DFT results

We ran harmonic transition-state theory on RPBE//rev-vdW-DF2 on the reaction Al(N(CH3)2)(Cp)* → Al(Cp)* + N(CH3)2* on Al/Co-terminated CoAl(110) and found that its log10 of the forward rate constant in s⁻¹ (200 °C) is 3.1, its log10 of the forward rate constant in s⁻¹ (300 °C) is 4.9, its log10 of the forward rate constant in s⁻¹ (400 °C) is 6.2 and its log10 of the backward rate constant in s⁻¹ (300 °C, per site at unit coverages) is 4.8.
We ran harmonic transition-state theory on optB88-vdW//rev-vdW-DF2 on splitting of chemisorbed CH2OH into adsorbed CHOH and a hydrogen adatom on Al-terminated RuAl(100) (remark: the same calculation in rev-vdW-DF2 missed its lab check on barriers) and found that its log10 of the forward rate constant in s⁻¹ (200 °C) is -6.5, its log10 of the forward rate constant in s⁻¹ (300 °C) is -3.1, its log10 of the forward rate constant in s⁻¹ (400 °C) is -0.6 and its log10 of the backward rate constant in s⁻¹ (300 °C, per site at unit coverages) is 5.6.
We ran harmonic transition-state theory on r2SCAN+rVV10//rev-vdW-DF2 on the reaction SiH2Cl* → SiHCl* + H* on Si-terminated Mo3Si(110) (remark: the same calculation in rev-vdW-DF2 missed its lab check on barriers) and found that its log10 of the forward rate constant in s⁻¹ (200 °C) is 13.0, its log10 of the forward rate constant in s⁻¹ (300 °C) is 13.1, its log10 of the forward rate constant in s⁻¹ (400 °C) is 13.1 and its log10 of the backward rate constant in s⁻¹ (300 °C, per site at unit coverages) is 13.1.
When H2* + Cl* → HCl* + H* on Ru(0001) predosed to 6.9 Cl per nm² (surface cell area 1.02 nm²) is calculated with harmonic transition-state theory on rev-vdW-DF2 (remark: this method missed its lab check on clean surfaces' barriers), the log10 of the forward rate constant in s⁻¹ (200 °C, per site at unit coverages) is -1.4, the log10 of the forward rate constant in s⁻¹ (300 °C, per site at unit coverages) is 0.4 and the log10 of the forward rate constant in s⁻¹ (400 °C, per site at unit coverages) is 1.7.
When Ta(NH)F2_ad + H_ad → Ta(NH)F_ad + HF_ad on TaN(10-11) (ε phase, N-terminated) is calculated with harmonic transition-state theory on optB88-vdW//rev-vdW-DF2 (remark: the same calculation in rev-vdW-DF2 missed its lab check on barriers; freeing the products takes more than this barrier; only an estimate, as no saddle converged; a reactant or product has no intact minimum), the log10 of the forward rate constant in s⁻¹ (200 °C, per site at unit coverages) is -18.6, the log10 of the forward rate constant in s⁻¹ (300 °C, per site at unit coverages) is -12.9 and the log10 of the forward rate constant in s⁻¹ (400 °C, per site at unit coverages) is -8.8.
When NH3(ads) → NH2(ads) + H(ads) on MeCp-covered Ir(111) (1.9 MeCp/nm²) (surface cell area 1.61 nm²) is calculated with harmonic transition-state theory on r2SCAN+rVV10//rev-vdW-DF2 (remark: the same calculation in rev-vdW-DF2 missed its lab check on clean surfaces' barriers), the log10 of the forward rate constant in s⁻¹ (200 °C) is 3.2, the log10 of the forward rate constant in s⁻¹ (300 °C) is 4.9, the log10 of the forward rate constant in s⁻¹ (400 °C) is 6.0 and the log10 of the backward rate constant in s⁻¹ (300 °C, per site at unit coverages) is 5.7.
When the reaction Al(CH3CH(CH2)CH3)3Cl* + Ta(CH3)3Cl* → Al(CH3CH(CH2)CH3)2Cl* + Ta(CH3CH(CH2)CH3)(CH3)3Cl* on Al-terminated Al3Ta(110) is calculated with harmonic transition-state theory on r2SCAN+rVV10//rev-vdW-DF2 (remark: the same calculation in rev-vdW-DF2 missed its lab check on barriers), the log10 of the forward rate constant in s⁻¹ (200 °C, per site at unit coverages) is -16.0, the log10 of the forward rate constant in s⁻¹ (300 °C, per site at unit coverages) is -11.2 and the log10 of the forward rate constant in s⁻¹ (400 °C, per site at unit coverages) is -7.8.
We ran harmonic transition-state theory on optB88-vdW//rev-vdW-DF2 on the reaction SiO* → O* + Si* on Mo(321) (remark: the same calculation in rev-vdW-DF2 missed its lab check on barriers; the barrier may be too low, as DFT didn't follow the whole path) and found that its log10 of the forward rate constant in s⁻¹ (200 °C) is 8.6, its log10 of the forward rate constant in s⁻¹ (300 °C) is 9.4, its log10 of the forward rate constant in s⁻¹ (400 °C) is 9.9, its log10 of the backward rate constant in s⁻¹ (300 °C, per site at unit coverages) is 5.6 and its log10 of the reaction probability per collision from the gas (300 °C) is 0.0.
When the reaction cyclo[CH2CH2CH2CHCH]* → cyclo[CH2CH2CHCHCH]* + H* on Si-terminated CoSi2(111) is calculated with harmonic transition-state theory on rev-vdW-DF2 (remark: this method missed its lab check on barriers), the log10 of the forward rate constant in s⁻¹ (200 °C) is 7.3, the log10 of the forward rate constant in s⁻¹ (300 °C) is 8.4, the log10 of the forward rate constant in s⁻¹ (400 °C) is 9.2, the log10 of the backward rate constant in s⁻¹ (300 °C, per site at unit coverages) is 7.8 and the log10 of the reaction probability per collision from the gas (300 °C) is -3.3.
We ran harmonic transition-state theory on RPBE//rev-vdW-DF2 on the reaction CH3NCCH2* → CH2CNCH2* + H* on Si-terminated NiSi2(111) and found that its log10 of the forward rate constant in s⁻¹ (200 °C) is 0.5, its log10 of the forward rate constant in s⁻¹ (300 °C) is 2.6, its log10 of the forward rate constant in s⁻¹ (400 °C) is 4.1, its log10 of the backward rate constant in s⁻¹ (300 °C, per site at unit coverages) is 7.7 and its log10 of the reaction probability per collision from the gas (300 °C) is -7.2.
We ran harmonic transition-state theory on optB88-vdW//rev-vdW-DF2 on the reaction Co(Cp)* → Co* + (Cp)* on Co/Si-terminated CoSi(100) (remark: the same calculation in rev-vdW-DF2 missed its lab check on barriers; a much lower path may exist; DFT didn't follow the whole path) and found that its log10 of the forward rate constant in s⁻¹ (200 °C) is -8.8, its log10 of the forward rate constant in s⁻¹ (300 °C) is -4.9, its log10 of the forward rate constant in s⁻¹ (400 °C) is -2.2 and its log10 of the backward rate constant in s⁻¹ (300 °C, per site at unit coverages) is 8.5.
We ran harmonic transition-state theory on r2SCAN+rVV10//rev-vdW-DF2 on the reaction SiHF2* → SiHF* + F* on Si-terminated IrSi(011) (axes b < a < c) (remark: the same calculation in rev-vdW-DF2 missed its lab check on barriers; the saddle has no imaginary mode on a rigid slab; the barrier may be far too high, as the path may not begin at the reactant's lowest pose) and found that its log10 of the forward rate constant in s⁻¹ (200 °C) is 8.2, its log10 of the forward rate constant in s⁻¹ (300 °C) is 9.0, its log10 of the forward rate constant in s⁻¹ (400 °C) is 9.5 and its log10 of the backward rate constant in s⁻¹ (300 °C, per site at unit coverages) is 6.7.